DFT results

bare Ru(0001), Cl atom (bonded to Ta) of intact adsorbed TaCl5, coverage 0.99 per nm²; PBEsol ΔSCF on r2SCAN+rVV10 geometries (remark: not checked against measurements; a charge-transfer final state, so the main line may lie higher); core-level Cl 2p3/2 binding-energy shift (relative to Cl bonded to Ta in gaseous TaCl5, a mean over 5 such atoms, after adding the adsorbate-free surface's work function): -2.97 eV
bare Rh(111), Cl atom (bonded to 3 Rh of the surface; one of 2 alike) of the adsorbed product of the step TiCl3* → TiCl2* + Cl* (earlier: TiCl4 dissociates at its bond to Cl), coverage 1.01 per nm²; PBEsol ΔSCF on r2SCAN+rVV10 geometries (remark: not checked against measurements; the product may have lower forms); core-level Cl 2p3/2 binding-energy shift (relative to Cl bonded to Ti in gaseous TiCl4, after adding the adsorbate-free surface's work function): -2.05 eV